Simulation summary

DFT-r2SCAN gives monoclinic CuAgCaCl4 [Pm, #6] an enthalpy of formation of -1.49 eV atom⁻¹.
DFT-r2SCAN gives Na4Sr4Ti3GeRu4O24 [P-43m] a maximum atomic magnetic moment μ_max of 1.41 μ_B, a magnetization of 0.00 T and an E(lowest non-FM order) − E(FM) of -137 meV per magnetic atom.
PBEsol+DMFT at 600 K with U = 9.3 eV, J = 0.93 eV and a fixed double counting, paramagnetic gives tetragonal Pd3Ca5N5 [P4/mmm, #123] (u: 9.3, j: 0.93, double counting: fixed, bands: pbesol, kelvin: 600) a DMFT-calculated electronic gap of the paramagnet of 0.0 eV, a DMFT mass enhancement 1/Z of 1.25, a γ per formula unit (DMFT) of 25.7 mJ/(mol K²), a largest long-lived local moment along one axis in paramagnetic DMFT of 0.25 μ_B and a max. local √⟨m_z²⟩ (DMFT) of 0.98 μ_B.
DFT-r2SCAN predicts that monoclinic TiInPrBaO6 [Pc, #7] has an average volume per atom of 13.3 Å3/atom.